With r²SCAN, we obtain for MnWB4 (#71) (remark: doubtful: the cell and its end members may not have kept one structure) a MnB2–WB2 mixing energy (P6/mmm endmembers as reference) of -50.40 meV/atom.